Calculated properties

DLPNO-CCSD(T)/CBS//B3LYP-D4 plus ωB97M-V/SMD solvation run on rupture of the Si–N linkage upon OH⁻ attack on SiF3–N(SiH3)2 (a molecular model of silicon nitride) in aqueous media, no further explicit waters, etchant at 1 mol/L, associative path (remark: this method missed its lab check; with so few waters the barrier may be far off; ωB97M-V's Si-N barriers are far below those from measured etch rates) finished: ΔG‡(25 °C, largest rise from reactants or any earlier minimum) = 94.7 kJ/mol, log₁₀(k_TST/s⁻¹) per bond (25 °C, [etchant] = 1 M) = -3.8
r²SCAN-D4/SMD//B3LYP-D4 run on acid hydrolysis of the Ti–O bond in the TiO2 cluster model Ti(OH)3-OTi(OH)3 by aqueous H3O⁺, 1 M etchant, +2 explicit H2O, hydrolytic cleavage (remark: this method missed its lab check; the metal has fewer neighbors than in many solids, so may react far more easily than its film; the metal may hold too few waters; ωB97M-V's barriers on metals are below measured ones; forms with a further bridge, which can be much lower, were left out) finished: ΔG‡(25 °C, largest rise from reactants or any earlier minimum) = 35.4 kJ/mol, log₁₀(k_TST/s⁻¹) per bond (25 °C, [etchant] = 1 M) = 6.6
ωB97M-V/C-PCM//B3LYP-D4 run on HF attack on a Si(OH)3-OSi(OH)3 cluster representing SiO2 with Si–O bond rupture in aqueous medium, 1 explicit waters added, 1 mol/L etchant, associative (A) path, not the lowest-lying path found (remark: this method missed its lab check) finished: ΔG‡(25 °C, largest rise from reactants or any earlier minimum) = 79.3 kJ/mol
ωB97M-V/C-PCM//B3LYP-D4 run on aqueous oxidation of the Ge-H bond of GeH2(GeH3)-H (a cluster model of germanium) by H2O2 with F⁻, 1 mol dm⁻³ preassociated etchant, 3 further water molecules treated explicitly, oxidation in one elementary step (remark: this method missed its lab check; B3LYP-D4 and ωB97M-V disagree, so the saddle may be misplaced; probably too high, as this functional overestimates saddles with a long O-O bond; ωB97M-V's barriers for Ge and SiGe are far above those from measured etch rates) finished: ΔG‡(25 °C, largest rise from reactants or any earlier minimum) = 177.3 kJ/mol, lg(k/s⁻¹) per bond from Eyring theory at 25 °C and c(preassociated etchant) = 1 mol/L = -18.3
ωB97M-V/SMD//B3LYP-D4 run on aqueous cleavage of the Si-O bond of Si(CF3)(OH)2-OSiH3 (a cluster model of a low-k film or a silane's monolayer) by OH⁻, extra explicit waters: 3, etchant: 1 M, mechanism: associative, path: alternative to the lowest found (remark: this method missed its lab check) finished: ΔG‡(25 °C, largest rise from reactants or any earlier minimum) = 50.8 kJ/mol
DLPNO-CCSD(T)/CBS//B3LYP-D4 plus ωB97M-V/SMD solvation run on the aqueous cleavage of the Si-O bond of Si(OH)F2-OH by HF2⁻ with NH4⁺, 3 further explicit waters, etchant at 1 mol/L, its parts already together, associative path (remark: this method missed its lab check) finished: ΔG‡(25 °C, largest rise from reactants or any earlier minimum) = 30.3 kJ/mol, lg(k/s⁻¹) per bond from Eyring theory at 25 °C and c(preassociated etchant) = 1 mol/L = 7.5
PBE0-D3(BJ)/SMD//B3LYP-D4 run on the aqueous cleavage of the Ti-O bond of Ti(OH)2F-OTi(OH)3 (a cluster model of TiO2) by HCl, 3 further explicit waters, etchant at 1 mol/L, its parts already together, a path on which the metal first binds the new group (remark: this method missed its lab check; a lower path may exist; the metal has fewer neighbors than in many solids, so may react far more easily than its film; the metal may hold too few waters; ωB97M-V's barriers on metals are below measured ones; forms with a further bridge, which can be much lower, were left out) finished: ΔG‡(25 °C, largest rise from reactants or any earlier minimum) = 46.7 kJ/mol, lg(k/s⁻¹) per bond from Eyring theory at 25 °C and c(preassociated etchant) = 1 mol/L = 4.6
LC-ωPBE-D3(BJ)/SMD//B3LYP-D4 run on the aqueous cleavage of the Si-Si bond of SiH2(NH2)-SiH3 (a cluster model of silicon-rich nitride) by OH⁻, 3 further explicit waters, etchant at 1 mol/L, associative path (remark: this method missed its lab check) finished: ΔG‡(25 °C, largest rise from reactants or any earlier minimum) = 46.3 kJ/mol, log₁₀(k_TST/s⁻¹) per bond (25 °C, [etchant] = 1 M) = 4.7
PBE0-D3(BJ)/SMD//B3LYP-D4 run on aqueous cleavage of the Si-O bond of Si-OH at a bridgehead of the cage Si(OSiH2O)3SiH (a cluster model of SiO2) by water (helped by H3PO4), extra explicit waters: 3, etchant: 1 M, mechanism: associative, path: alternative to the lowest found (remark: this method missed its lab check) finished: ΔG‡(25 °C, largest rise from reactants or any earlier minimum) = 76.7 kJ/mol
LC-ωPBE-D3(BJ)/SMD//B3LYP-D4 run on aqueous cleavage of the Si-O bond of Si(CH3)2-O in the ring Si(CH3)2O(SiH2O) (a cluster model of a low-k organosilicate) by water, associative route in pure H₂O, 3 explicit waters in addition to the reactants (remark: this method missed its lab check) finished: ΔG‡(25 °C, largest rise from reactants or any earlier minimum) = 56.5 kJ/mol, per-bond log10 TST rate (rate in s⁻¹) in water alone at T = 25 °C = 2.9
ωB97M-V/SMD//B3LYP-D4 run on the aqueous cleavage of the Si-N bond of SiF3-NHSiH3 (a cluster model of silicon nitride) by HF, 6 further explicit waters, etchant at 1 mol/L, associative path (remark: this method missed its lab check; ωB97M-V's Si-N barriers are far below those from measured etch rates) finished: ΔG‡(25 °C, largest rise from reactants or any earlier minimum) = 38.4 kJ/mol, log₁₀(k_TST/s⁻¹) per bond (25 °C, [etchant] = 1 M) = 6.1
DLPNO-CCSD(T)/CBS//B3LYP-D4 plus ωB97M-V/SMD solvation run on oxidation of the Si-Si bond in the silicon cluster model Si(SiH3)(OH)2-SiH3 by H2O2 in aqueous solution, 1 further explicit water, etchant at 1 mol/L, multistep oxidation (remark: this method missed its lab check) finished: ΔG‡(25 °C, largest rise from reactants or any earlier minimum) = 115.2 kJ/mol, log₁₀(k_TST/s⁻¹) per bond (25 °C, [etchant] = 1 M) = -7.4
ωB97M-V/C-PCM//B3LYP-D4 run on the aqueous cleavage of the Ga-O bond of Ga(OH)2(H2O)-OGa(OH)2(H2O) (a cluster model of Ga2O3) by H2SO4, 3 further explicit waters, etchant at 1 mol/L, its parts already together, an alternative to the lowest path found, a path on which the metal first binds the new group (remark: this method missed its lab check; the metal has fewer neighbors than in many solids, so may react far more easily than its film; the metal may hold too few waters; ωB97M-V's barriers on metals are below measured ones; forms with a further bridge, which can be much lower, were left out) finished: ΔG‡(25 °C, largest rise from reactants or any earlier minimum) = 75.5 kJ/mol
ωB97M-V/SMD//B3LYP-D4 run on the aqueous cleavage of the Si-H bond of SiH2(SiH3)-H (a cluster model of silicon) by F⁻ with NH4⁺, 3 further explicit waters, etchant at 1 mol/L, its parts already together, associative path (remark: this method missed its lab check) finished: ΔG‡(25 °C, largest rise from reactants or any earlier minimum) = 92.1 kJ/mol, lg(k/s⁻¹) per bond from Eyring theory at 25 °C and c(preassociated etchant) = 1 mol/L = -3.3
r²SCAN-D4/SMD//B3LYP-D4 run on aqueous cleavage of the Zn-O bond of Zn(OH)(H2O)2-OZn(OH)(H2O)2 (a cluster model of an oxide of In, Ga, Zn or Sn, such as IGZO or ITO) by HF2⁻ with NH4⁺, 3 extra explicit H2O, [preassociated etchant] = 1 M, via initial coordination of the entering group to the metal (remark: this method missed its lab check; the metal has fewer neighbors than in many solids, so may react far more easily than its film; the metal may hold too few waters; ωB97M-V's barriers on metals are below measured ones; forms with a further bridge, which can be much lower, were left out) finished: ΔG‡(25 °C, largest rise from reactants or any earlier minimum, incl. off-path) = 53.2 kJ/mol, lg(k/s⁻¹) per bond from Eyring theory at 25 °C and c(preassociated etchant) = 1 mol/L = 3.5
r²SCAN-D4/SMD//B3LYP-D4 run on acid hydrolysis of the Ge–O bond in the GeO cluster model Ge(OH)-OGeOH by aqueous H3O⁺, extra explicit waters: 3, etchant: 1 M, mechanism: associative (remark: this method missed its lab check) finished: ΔG‡(25 °C, largest rise from reactants or any earlier minimum) = 36.8 kJ/mol, log₁₀(k_TST/s⁻¹) per bond (25 °C, [etchant] = 1 M) = 6.3
r²SCAN-D4/SMD//B3LYP-D4 run on wet chemical oxidation of the Ge-Si bond in SiGe (cluster model Ge(OH)2F-SiH3) by HO2⁻ in water, 3 additional explicit water molecules, 1 M etchant, stepwise oxidation (remark: this method missed its lab check; another path, with a much lower barrier, may be taken instead; ωB97M-V's barriers for Ge and SiGe are far above those from measured etch rates) finished: ΔG‡(25 °C, largest rise from reactants or any earlier minimum) = 38.6 kJ/mol, log₁₀(k_TST/s⁻¹) per bond (25 °C, [etchant] = 1 M) = 6.0
ωB97M-V/C-PCM//B3LYP-D4 run on acid hydrolysis of the Si–Ge bond in the SiGe cluster model SiH(OH)2-GeH3 by aqueous H3O⁺, 1 M etchant, +3 explicit H2O, direct reaction, no adduct formed (remark: this method missed its lab check; probably too high, as the hydronium must stay beside the bond; ωB97M-V's barriers for Ge and SiGe are far above those from measured etch rates) finished: ΔG‡(25 °C, largest rise from reactants or any earlier minimum) = 138.5 kJ/mol, log₁₀(k_TST/s⁻¹) per bond (25 °C, [etchant] = 1 M) = -11.5
r²SCAN-D4/SMD//B3LYP-D4 run on the aqueous cleavage of the Si-O bond of Si(CH3)3-OSiH3 (a cluster model of a low-k organosilicate) by H3PO4 with H3O⁺, 3 further explicit waters, etchant at 1 mol/L, its parts already together, direct path with no adduct (remark: this method missed its lab check) finished: ΔG‡(25 °C, largest rise from reactants or any earlier minimum) = 101.0 kJ/mol, lg(k/s⁻¹) per bond from Eyring theory at 25 °C and c(preassociated etchant) = 1 mol/L = -4.9
ωB97M-V/C-PCM//B3LYP-D4 run on reaction of the OH⁻ anion with GeH2(SiH3)–SiH3 (model compound for SiGe) that cleaves the Ge–Si linkage in water, 1 M etchant, +4 explicit H2O, direct reaction, no adduct formed (remark: this method missed its lab check; ωB97M-V's barriers for Ge and SiGe are far above those from measured etch rates) finished: ΔG‡(25 °C, largest rise from reactants or any earlier minimum) = 120.6 kJ/mol, log₁₀(k_TST/s⁻¹) per bond (25 °C, [etchant] = 1 M) = -8.3
ωB97M-V/SMD//B3LYP-D4 run on wet chemical oxidation of the Ge-Si bond in SiGe (cluster model GeH2(SiH3)-SiH3) by HO2⁻ in water, 4 additional explicit water molecules, 1 M etchant, stepwise oxidation (remark: this method missed its lab check; ωB97M-V's barriers for Ge and SiGe are far above those from measured etch rates) finished: ΔG‡(25 °C, largest rise from reactants or any earlier minimum) = 44.9 kJ/mol, log₁₀(k_TST/s⁻¹) per bond (25 °C, [etchant] = 1 M) = 4.9, log10 of the dilute-limit bimolecular TST rate constant per bond in M⁻¹ s⁻¹ at 25 °C = 4.9
LC-ωPBE-D3(BJ)/SMD//B3LYP-D4 run on the aqueous cleavage of the Ga-O bond of Ga(OH)2(H2O)-OSi(OH)3 (a cluster model of a silicate of Ga) by H3PO4, 3 further explicit waters, etchant at 1 mol/L, a path on which the metal first binds the new group (remark: this method missed its lab check; the metal has fewer neighbors than in many solids, so may react far more easily than its film; the metal may hold too few waters; ωB97M-V's barriers on metals are below measured ones; forms with a further bridge, which can be much lower, were left out) finished: ΔG‡(25 °C, largest rise from reactants or any earlier minimum) = 25.4 kJ/mol, log₁₀(k_TST/s⁻¹) per bond (25 °C, [etchant] = 1 M) = 8.3
ωB97M-V/SMD//B3LYP-D4 run on the aqueous cleavage of the Si-O bond of Si(OSiH3)2(CH3)-OSiH3 (a cluster model of a low-k organosilicate) by HF with H3O⁺, 3 further explicit waters, etchant at 1 mol/L, its parts already together, associative path (remark: this method missed its lab check) finished: ΔG‡(25 °C, largest rise from reactants or any earlier minimum) = 85.3 kJ/mol, lg(k/s⁻¹) per bond from Eyring theory at 25 °C and c(preassociated etchant) = 1 mol/L = -2.2
PBE0-D3(BJ)/SMD//B3LYP-D4 run on the aqueous oxidation of the Ge-Ge bond of GeH3-GeH3 (a cluster model of germanium) by ClO⁻, 3 further explicit waters, etchant at 1 mol/L, one-step oxidation (remark: this method missed its lab check; only the oxidant's O transfer was searched, and its Cl transfer may be much faster; ωB97M-V's barriers for Ge and SiGe are far above those from measured etch rates) finished: ΔG‡(25 °C, largest rise from reactants or any earlier minimum) = 115.8 kJ/mol, log₁₀(k_TST/s⁻¹) per bond (25 °C, [etchant] = 1 M) = -7.5